| Compound | Symmetry | Case | Method | Result |
|---|---|---|---|---|
| BiSbSe4 | Cmmm, no. 65 | - | DFT (PBEsol) | formation enthalpy 0.04 eV atom⁻¹ |
| Sn5Te4 | I4/mmm | - | DFT (PBEsol) | density of states within about 0.2 eV of the Fermi energy 0.513 states/eV per atom |
| AlCaLaO4 | I4mm, no. 107 | biaxially strained by +3% in the (110) plane | DFT (PBE) | strain-induced change in total energy 18.62 meV atom⁻¹; mean in-plane stress σ_∥ (positive = tensile) 7.827 GPa |
| AuPd5Sn2 | Amm2, no. 38 | - | SevenNet-0 (machine-learned potential) | bulk modulus B 133 GPa |